Calculated properties

Q: What does r2SCAN give for a P vacancy near the interface between Al$_{2}$O$_{3}$ and In-terminated InP(001) (1.9 Å into the InP from interface 2, the lower cation-terminated (001) face of InP against Al2O3, at a site bonded to 4 In) (remark: one site in one model; the defect moves or rebonds away from this site; includes a wider rearrangement of the stack; the same calculation in HSE06 missed its lab check)?
A: The E$_{t}$ − E$_{v}$ (+3/+1), InP is 0.72 eV.